Computed values

Formula, Space group, Case, Functional, Remark, Result
AlC3Nb4(10-10), P6_3/mmc, -, DFT (r2SCAN), -, surface energy γ 2.1 J m⁻²
Al2B2Co3, Cmmm, gap: HSE06, "Meep, on r2SCAN", -, mask-induced best-focus difference between two pitches 5.5 nm; dense L/S contrast of the mask 97.2 %
BaRh2Zn3, Cmcm, -, DFT (r2SCAN), -, incompressibility 85 GPa
GaLuO3, P6_3cm, -, hybrid DFT (HSE06), without LO-TO splitting, highest optical phonon frequency at Γ 727 1/cm
Hg2Ge2AsP3, C2, -, Boltzmann equation in r2SCAN, -, "fraction of the phonon thermal conductivity carried by interband tunneling at 300 K (r2SCAN BTE) 2.77 %; ⟨Γ/ω⟩ (phonon BTE, r2SCAN, 300 K) 1.49 %"
GeSe8V4, I-4m2, -, time-dependent r2SCAN, -, TDDFT principal electron energy-loss peak position 19.9 eV
In5S7Tl, P2_1/m, -, hybrid DFT (HSE06), -, calculated lowest direct bandgap 1.23 eV
FKO2Se, P2_1/m, -, r2SCAN+rVV10, -, calculated band-gap energy 3.8 eV